First-principles data

## Sc3CuS [Cmcm], (100) surface, ending in Sc3CuS over Sc3CuS
r2SCAN meta-GGA results
work function: 3.19 eV

## Ga4Sm9 [I4/m, no. 87], (110) surface plane, terminated by Sm over Sm and Ga
r2SCAN meta-GGA results
work function: 2.60 eV

## LaPd2In [P63/mmc], (0001) surface, ending in half a plane of Pd over La
r2SCAN meta-GGA results
work function: 3.33 eV

## Cu3CaO4 [Pm-3n, no. 223], (111) surface plane, terminated by Cu3O4 over Ca
r2SCAN meta-GGA results
work function: 5.38 eV

## Sc5Te4 [I4/m], (110) surface, ending in Te over Sc
r2SCAN+rVV10 results
work function: 3.33 eV

## HfScN2 [R-3m, no. 166], (10-11) surface plane, terminated by a half layer of Sc over N
r2SCAN meta-GGA results
work function: 2.83 eV

## rutile NbO2 [P42/mnm], (110) surface, ending in O over Nb2O2
r2SCAN meta-GGA results
work function: 3.85 eV

## Gd5Au2Sb [I4/mcm], (001) surface, ending in half a plane of Sb over 2 Gd
r2SCAN meta-GGA results
work function: 3.64 eV

## Pd5Y2Si2 [P4/mmm, no. 123], (101) surface plane, terminated by YPd over Pd
r2SCAN meta-GGA results
work function: 3.40 eV

## InIr2RhMg2Y3 [Amm2, no. 38], (031) surface plane, terminated by a half layer of Mg over 2 Y
r2SCAN meta-GGA results
work function: 2.85 eV

## Nb6SbTe [Pm-3, no. 200], (111) surface plane, terminated by a half layer of Sb over 3 Nb
r2SCAN meta-GGA results
work function: 3.78 eV

## Cu3Ti2 [P4/nmm, no. 129], (100) surface plane, terminated by Cu3Ti2 over Cu3Ti2
r2SCAN meta-GGA results
work function: 3.87 eV

## Heusler LuPd2In [Fm-3m], (111) surface, ending in In over Pd
r2SCAN meta-GGA results
work function: 4.27 eV

## GaZn5Zr6 [Immm, no. 71], (001) surface plane, terminated by Zr2Zn2 over Zr2ZnGa
r2SCAN meta-GGA results
work function: 4.13 eV

## rutile-type RuO2, (110) surface plane, terminated by O over Ru2O2
r2SCAN meta-GGA results
work function: 5.69 eV
measured: RuO2 (P42/mnm): work function = 4.95 eV (uniformly oxidised above 600 C)

## Ga2Co3Fe [P4/mmm, no. 123], (110) surface plane, terminated by Ga2Co3Fe over Ga2Co3Fe
r2SCAN meta-GGA results
work function: 4.83 eV

## chalcopyrite BeSnAs2 [I-42d], (101) surface, ending in Sn over As
r2SCAN meta-GGA results
work function: 4.88 eV

## GaAg2Ca5 [I4/mcm, no. 140], (001) surface plane, terminated by 2 Ca over CaAg2
r2SCAN meta-GGA results
work function: 2.82 eV

## GaNbTiC [P-6m2, no. 187], (10-11) surface plane, terminated by Ga over Ti and C
r2SCAN meta-GGA results
work function: 4.08 eV

## TaNbInC [P-6m2], (10-10) surface, ending in In (out of Nb2In) over 2 Ta (out of Ta2In) and 2 C
r2SCAN meta-GGA results
work function: 3.92 eV

## ZnNi4Ti3 [R-3m, no. 166], (0001) surface plane, terminated by Zn over Ni
r2SCAN meta-GGA results
work function: 4.44 eV

## ZrRuSi [P-62m], (0001) surface, ending in Zr3Si over Ru3Si2
r2SCAN meta-GGA results
work function: 3.87 eV

## Zr5Ga [Cmmm], (010) surface, ending in 2 Zr over ZrGa
r2SCAN meta-GGA results
work function: 4.01 eV

## CoMo2B2 [Immm, no. 71], (001) surface plane, terminated by a half layer of CoB2 over Mo
r2SCAN meta-GGA results
work function: 5.25 eV